Calculated properties

MACE-MPA-0 (machine-learned potential) gives Sc4O (Cmce, orthorhombic) a Voigt–Reuss–Hill shear modulus of 43.44 GPa, a Hill-averaged Young's modulus of 111.0 GPa, a Poisson's ratio (Voigt–Reuss–Hill average) of 0.277, a longitudinal wave velocity of the polycrystalline aggregate of 6.481 km/s, a polycrystalline shear wave velocity of 3.599 km/s and a θ_D from the mean sound velocity of 444.2 K.

MACE-MPA-0 (machine-learned potential) predicts that CuGa2Te4 (C2, monoclinic) has an atomic volume of 30.6 A^3/atom.